First-principles data

CdI2-type hafnium disulphide, carbon in an interstitial position by r2SCAN+rVV10 (remark: this charge state isn't settled) -> nearest-neighbor C-S distance (charge state 0) 1.62 angstrom
Ge4 S1 Se3 in No. 2, carbon in an interstitial position, atomically ordered alloy by DD-RSH-CAM -> nearest-neighbor C-S distance (charge state +2) 1.79 angstrom, nearest-neighbor C-S distance (charge state +1) 1.77 angstrom, nearest-neighbor C-S distance (charge state 0) 1.78 angstrom, nearest-neighbor C-S distance (charge state -2) 1.75 angstrom
2H-WS2 in P63/mmc, C on W's site by hybrid DFT (HSE06) -> nearest-neighbor C-S distance (charge state 0) 1.78 angstrom, off-center displacement of C (charge state 0) 1.18 angstrom, nearest-neighbor C-S distance (charge state -1) 1.79 angstrom, off-center displacement of C (charge state -1) 1.11 angstrom, nearest-neighbor C-S distance (charge state -2) 1.82 angstrom, off-center displacement of C (charge state -2) 0.79 angstrom